First-principles data

r2SCAN+rVV10 run on F-covered amorphous HfO₂ (6.7 F atoms/nm²), reaction Hf(NMe2)3* + F* → Hf vacancy + HfF(NMe2)3(g) at a top Hf atom (originally bonded to 5 F and 1 O), 1.19 nm² cell (remark: not checked against measurements; one patch of a glass that a learned potential made; the surface is metastable, as it has a lower form) finished: desorption energy of the etch product = 4.83 eV